{"compound": "ordered TiSi0.5Ge0.5O4", "space_group": "Imm2", "system": "cell parameters taken from Sn2SiGeO8", "method": "DFT-LDA", "theoretical energy gap [eV]": 1.10}
{"compound": "ilmenite-type LiTaO3", "space_group": "R-3", "method": "r2SCAN0", "theoretical energy gap [eV]": 7.19, "experimental value": "LiTaO3 (R3c): band gap = 4.7 eV"}